Simulation summary

Task: estimate the r²SCAN-D4/SMD//B3LYP-D4 result for the aqueous cleavage of the Al-O bond of AlF2(H2O)-OAl(OH)2(H2O) (a cluster model of Al2O3) by F⁻ (3 further explicit waters, etchant at 1 mol/L, a path on which the metal first binds the new group) (remark: this method missed its lab check; the change with temperature is unreliable; the metal has fewer neighbors than in many solids, so may react far more easily than its film; the metal may hold too few waters; ωB97M-V's barriers on metals are below measured ones; forms with a further bridge, which can be much lower, were left out).
Answer: log10 of the Eyring rate per bond in s⁻¹ (80 °C, 1 mol/L of etchant) 7.9

Q: What does DLPNO-CCSD(T)/CBS//B3LYP-D4 plus ωB97M-V/SMD solvation give for the cleavage of the Si–Si bond in the Si cluster model SiH2(OH)-Si(OH)3 by aqueous OH⁻ (3 further explicit waters, etchant at 1 mol/L, associative path) (remark: this method missed its lab check; the change with temperature is unreliable)?
A: The log10 of the Eyring rate per bond in s⁻¹ (80 °C, 1 mol/L of etchant) is 4.7.